DFT results

formula & symmetry & theory & energy change on transforming this structure into a P-3m1 polymorph [eV/atom] \\
\hline
alpha-Nb$_{2}$C & Pnma, No. 62 & rev-vdW-DF2 & 0.016 \\